[GGA-PBEsol] tetragonal Pb2WTeO8 (I-4), lattice parameters set to Ba2WTeO8 values: m_e* = 1.34 m_e
[GGA-PBE] orthorhombic CoPdGe2 (Pmn21): density of electronic states g(E) within roughly 0.2 eV on either side of the Fermi level = 0.369 states/eV per atom